{"compound": "δ′-dititanium nitride", "space_group": "I4_1/amd", "method": "r2SCAN meta-GGA", "modulus of elasticity in shear [GPa]": 115, "Young's modulus E [GPa]": 289}
{"compound": "orthorhombic SeO2 (selenium(IV) oxide)", "space_group": "Ama2", "method": "r2SCAN meta-GGA", "modulus of elasticity in shear [GPa]": 13, "Young's modulus E [GPa]": 33}
{"compound": "Li23Zr12N23", "space_group": "R3", "method": "r2SCAN meta-GGA", "modulus of elasticity in shear [GPa]": 111, "Young's modulus E [GPa]": 263}
{"compound": "monoclinic AuCoMn2O6", "space_group": "C2/m", "method": "r2SCAN+U", "modulus of elasticity in shear [GPa]": 40, "Young's modulus E [GPa]": 107}
{"compound": "triclinic CuO6Y3", "space_group": "P-1", "method": "r2SCAN+U+rVV10", "modulus of elasticity in shear [GPa]": 68, "Young's modulus E [GPa]": 179}
{"compound": "orthorhombic NiP (nickel monophosphide)", "space_group": "Pbca", "method": "r2SCAN meta-GGA", "modulus of elasticity in shear [GPa]": 79, "Young's modulus E [GPa]": 204}
{"compound": "ScOF", "space_group": "R-3m", "method": "r2SCAN+rVV10", "modulus of elasticity in shear [GPa]": 72, "Young's modulus E [GPa]": 190}
{"compound": "monoclinic NbP8Zr3", "space_group": "Pm", "method": "r2SCAN meta-GGA", "modulus of elasticity in shear [GPa]": 78, "Young's modulus E [GPa]": 196}
{"compound": "MnNi3", "space_group": "I4/mmm", "method": "r2SCAN meta-GGA", "modulus of elasticity in shear [GPa]": 89, "Young's modulus E [GPa]": 230}
{"compound": "normal spinel manganese gallium oxide", "method": "r2SCAN+U", "modulus of elasticity in shear [GPa]": 70, "Young's modulus E [GPa]": 185}
{"compound": "cubic Ba2FeNdO6", "space_group": "Fm-3m", "method": "r2SCAN+U", "modulus of elasticity in shear [GPa]": 69, "Young's modulus E [GPa]": 178}
{"compound": "Ba3In2N4", "space_group": "C2/c", "method": "r2SCAN meta-GGA", "modulus of elasticity in shear [GPa]": 32, "Young's modulus E [GPa]": 84}
{"compound": "TlHo2(AsO4)3", "space_group": "Fddd", "method": "r2SCAN+rVV10", "modulus of elasticity in shear [GPa]": 56, "Young's modulus E [GPa]": 148}
{"compound": "orthorhombic NiSeO4 (nickel(II) selenate)", "space_group": "Cmcm", "method": "r2SCAN+U+rVV10", "modulus of elasticity in shear [GPa]": 51, "Young's modulus E [GPa]": 129}
{"compound": "tetragonal ordered Hg0.2Cd0.8O", "space_group": "I4/m", "method": "r2SCAN meta-GGA", "modulus of elasticity in shear [GPa]": 43, "Young's modulus E [GPa]": 118}
{"compound": "monoclinic Rb3Se17Sn4Y18", "space_group": "Cm", "method": "r2SCAN meta-GGA", "modulus of elasticity in shear [GPa]": 32, "Young's modulus E [GPa]": 81}
{"compound": "MgZnTe2", "space_group": "I-42d", "method": "r2SCAN meta-GGA", "modulus of elasticity in shear [GPa]": 18, "Young's modulus E [GPa]": 48}
{"compound": "orthorhombic BaLa2O4", "space_group": "Cmcm", "method": "r2SCAN meta-GGA", "modulus of elasticity in shear [GPa]": 35, "Young's modulus E [GPa]": 95}
{"compound": "monoclinic Br4Li2Sr", "space_group": "C2/m", "method": "r2SCAN meta-GGA", "modulus of elasticity in shear [GPa]": 6, "Young's modulus E [GPa]": 16}
{"compound": "hexagonal CNTaTi", "space_group": "P6_3mc", "method": "r2SCAN meta-GGA", "modulus of elasticity in shear [GPa]": 217, "Young's modulus E [GPa]": 528}
{"compound": "orthorhombic CrO24Sr7Ta4V4", "space_group": "Cmm2", "method": "r2SCAN+U", "modulus of elasticity in shear [GPa]": 72, "Young's modulus E [GPa]": 189}
{"compound": "WFePt2", "space_group": "Pmmn", "method": "r2SCAN meta-GGA", "modulus of elasticity in shear [GPa]": 130, "Young's modulus E [GPa]": 336}
{"compound": "rhombohedral C9Sn2Ti10", "space_group": "R-3m", "method": "r2SCAN meta-GGA", "modulus of elasticity in shear [GPa]": 136, "Young's modulus E [GPa]": 330}
{"compound": "orthorhombic B2CSc", "space_group": "Pbam", "method": "r2SCAN meta-GGA", "modulus of elasticity in shear [GPa]": 164, "Young's modulus E [GPa]": 386}
{"compound": "hexagonal LaO8P2RbSr", "space_group": "P6_4", "method": "DFT (PBEsol)", "modulus of elasticity in shear [GPa]": 42, "Young's modulus E [GPa]": 109}
{"compound": "LiSc2Te4", "space_group": "R-3m", "method": "r2SCAN+rVV10", "modulus of elasticity in shear [GPa]": 14, "Young's modulus E [GPa]": 36}
{"compound": "trigonal Mg4O9V2", "space_group": "P-3c1", "method": "r2SCAN meta-GGA", "modulus of elasticity in shear [GPa]": 71, "Young's modulus E [GPa]": 188}
{"compound": "tetragonal GeIn4S3", "space_group": "I4/mmm", "method": "r2SCAN meta-GGA", "modulus of elasticity in shear [GPa]": 34, "Young's modulus E [GPa]": 88}
{"compound": "hexagonal Nb2PSe2", "space_group": "P6_3/mmc", "method": "DFT (PBEsol)", "modulus of elasticity in shear [GPa]": 38, "Young's modulus E [GPa]": 96}
{"compound": "cubic CsGe", "space_group": "P-43n", "method": "r2SCAN meta-GGA", "modulus of elasticity in shear [GPa]": 6, "Young's modulus E [GPa]": 15}
{"compound": "hexagonal Al2As2Ba", "space_group": "P6_3/mmc", "method": "r2SCAN+rVV10", "modulus of elasticity in shear [GPa]": 39, "Young's modulus E [GPa]": 96}
{"compound": "BaAl2Te4", "space_group": "P4/nbm", "method": "r2SCAN+rVV10", "modulus of elasticity in shear [GPa]": 16, "Young's modulus E [GPa]": 40}